the gas-phase dissociative electron attachment e⁻ + WSCl3 → WCl3 + S⁻ by r²SCAN-D4//ωB97X-D3(BJ) (remark: not checked against measurements) → thermochemical threshold at 0 K 3.04 eV
gaseous BMe2(NEt2), name: (diethylamino)dimethylborane by r²SCAN-D4//ωB97X-D3(BJ) (remark: this method's mean absolute error is over its lab check's limit) → first vertical ionization energy 8.42 eV
β-Si₃N₄, Y substituting for Si (YSi), charge +1, spin 1, about Cs symmetry, nucleus: N with 2 Si at 1.68 Å and 1 Y at 2.20 Å, 3.0 Å from the atom with the most spin by r²SCAN on HSE06 geometries (remark: in a test radical the isotropic part was over 25% off the all-electron value) → ¹⁴N isotropic hyperfine coupling constant 4.38 MHz, axial part b of the ¹⁴N hyperfine interaction (A∥ = a_iso + 2b) 1.06 MHz
otherwise H-covered Ge(110), band of the Si-H stretch of SiH bonded to two Cl and Ge (one mode per cell) at the reacting site after the step SiH2Cl2(g) → SiHCl2* + H* (at two bonded surface atoms (bare Ge and bare Ge)), 1.4 nm² cell by rev-vdW-DF2 (remark: the product may have lower forms) → mean length of the bonds involved in the stretch 1.488 Å
gaseous SnCl2⁻, doublet, anion of: tin dichloride by ωB97X-D3(BJ) → harmonic normal-mode frequency no. 1 of 3 counted from the lowest 99 1/cm, harmonic normal-mode frequency no. 2 of 3 counted from the lowest 267 1/cm, harmonic normal-mode frequency no. 3 of 3 counted from the lowest 290 1/cm
IrSi (Pnma, #62), random substitution of iridium by silicon, c = 3.0/100 per lattice site, or 6% relative to Ir sites only, static ions, directional average by r²SCAN + Kubo-Greenwood on PBEsol geometries (remark: not checked against measurements; part may come from the host's own distortion; a cell changed shape, which a film might not allow) → electrical resistivity in the T → 0 limit 141 micro-ohm cm, residual electrical resistivity normalized by defect concentration 47 μΩ cm per % of sites
HCOO adsorbed on W(110), slab area 1.14 × 10⁻¹⁴ cm² per cell by r²SCAN+rVV10//rev-vdW-DF2 (remark: a forced packing, past saturation) → coverage-dependent average formation energy per adsorbate, θ = 9.7 nm⁻², relative to H₂O, CH₄ and H₂ in the gas phase 0.67 eV, coverage-dependent average formation energy per adsorbate, θ = 10.5 nm⁻², relative to H₂O, CH₄ and H₂ in the gas phase 0.91 eV, coverage-dependent average formation energy per adsorbate, θ = 11.4 nm⁻², relative to H₂O, CH₄ and H₂ in the gas phase 1.24 eV
GaAs (P6₃mc, #186), (0001) lamella of four cubic-stacked layers, both faces combined, in a supercell with a 59 Å repeat by r2SCAN (remark: not checked against measurements) → calculated bandgap of the fault-free crystal 0.964 eV
gas-phase reaction SiHMe3 + HF → SiMe3F + H2 by transition-state theory on CCSD(T)//PBE0-D3(BJ) (remark: not checked against measurements; the barrier from the reactants' complex may be much higher) → log10 of the rate per molecule in s⁻¹ at a co-reactant partial pressure of 100 Pa and 200 °C -10.9, log10 of the rate per molecule in s⁻¹ at a co-reactant partial pressure of 100 Pa and 300 °C -8.5, log10 of the rate per molecule in s⁻¹ at a co-reactant partial pressure of 100 Pa and 400 °C -6.7
an O vacancy near the interface of amorphous Al2O3 on amorphous In3GaZn2O8, 2.6 Å into the amorphous In3GaZn2O8 from interface 1, at a site bonded to 3 In + 1 Zn by HISS (remark: one site in one model; a metastable level in HSE06; the glass itself may hold the carrier; not converged with the cell's size; the same calculation in HSE06 missed its lab check) → ε(+1/0) − E_VBM, a-In₃GaZn₂O₈ 2.62 eV
TiI₄/hydroxylated α-Al₂O₃(0001), bridging OH density 15.3 nm⁻², molecularly adsorbed at 0.73 per nm² by HSE06-D3//r²SCAN+rVV10 (remark: not checked against measurements) → adsorption energy, defined as E(adsorbate/surface) − E(surface) − E(free adsorbate) -2.29 eV
decomposition of adsorbed Ta(NH)Cl₃ to adsorbed TaNCl₃ and adsorbed H on the nitrogen-terminated (101̄1) face of ε-TaN by rev-vdW-DF2 (remark: this method missed its lab check) → ETS − EIS, with the adsorbed reactant as initial state 0.72 eV